Au3PtIr2La6 (C2/m) was studied in DFT-r2SCAN, where its N(E_F) equals 0.56 per eV per atom.
Within DFT-r2SCAN, PdY4 (I-42d) is found to have a N(E_F) of 0.91 per eV per atom.
Within DFT-r2SCAN, Cu6Pt5Ni (Immm) is found to have a N(E_F) of 0.65 per eV per atom.
Within DFT-r2SCAN, Sc3Ag9Zn2 (Immm) is found to have a N(E_F) of 0.60 per eV per atom.
Mn2Y3C6 (P6_3/m) was studied in DFT-r2SCAN, where its N(E_F) equals 0.19 per eV per atom.
Within DFT-r2SCAN, MnCuAl (P4/nmm) is found to have a N(E_F) of 0.38 per eV per atom.
BaAuZnSn2 (I-4m2) was studied in DFT-r2SCAN, where its N(E_F) equals 0.33 per eV per atom.
PtNiFe (Cc) was studied in DFT-r2SCAN, where its N(E_F) equals 0.68 per eV per atom.
Os2GdGeSi (I4mm) was studied in DFT-r2SCAN, where its N(E_F) equals 0.55 per eV per atom.
Al5IrMg (P4/mmm) was studied in DFT-r2SCAN, where its N(E_F) equals 0.29 per eV per atom.
Y4Ge2SeS (P2/m) was studied in DFT-r2SCAN, where its N(E_F) equals 0.14 per eV per atom.
Within DFT-r2SCAN, La2SrB18 (P4/mmm) is found to have a N(E_F) of 0.094 per eV per atom.